Simulation summary

[r2SCANh] rhombohedral CsLi2P (R-3m): calculated lowest direct band-gap energy E_dir = 1.513 eV
[DFT (LDA)] monoclinic RbTlIn2Cl4 (P2/m), +3.6% biaxial (010) strain at constant perpendicular cell length: calculated lowest direct band-gap energy E_dir = 1.860 eV